First-principles data

Cl diffusion along the Σ13 (510)[001] symmetric tilt grain boundary in fcc Cu / RPBE (remark: the same calculation in r2SCAN missed its lab check) / energy barrier for migration along [001] of the pair formed by Cl on a Cu site and a Cu vacancy 0.97 eV / energy barrier for migration along [1-50] of the pair formed by Cl on a Cu site and a Cu vacancy 2.09 eV / E_m^[001] (Cl interstitial/interstitialcy) 0.48 eV / E_m^[1-50] (Cl interstitial/interstitialcy) 1.53 eV